Q: What does rev-vdW-DF2 give for an ordered monolayer of the thiol C6H5F9S (R-SH → RS* + H*, R = 1H,1H,2H,2H-perfluorohexyl, H* on a surface anion) on clean (-111) surface of monoclinic HfO2 (remark: not checked against measurements; a small difference, which magnifies errors; at one density or more, protons moved, so the layer isn't quite the equation's product)?
A: The reaction energy per added molecule (on going from 2.29 to 3.44 per nm², negative if favourable) is -1.2 eV.